| Compound | System | Theory | Remark | Hf 4f7/2 core-level shift with respect to the substrate line [eV] |
|---|---|---|---|---|
| clean m-HfO₂(001) | surface Hf atom (bonded to 4 O, and to N of the adsorbate; 0.7 Å below the adsorbate-free surface's top heavy atom) beside intact adsorbed SiMe2(NMe2)2, at a coverage of 0.95/nm² | HSE06 ΔSCF on r²SCAN+rVV10 geometries | its lab check passed, but had no case like this; the surface is metastable, as it has a lower form; a bond of the surface opens; less sure for a transition metal in a compound | 0.16 |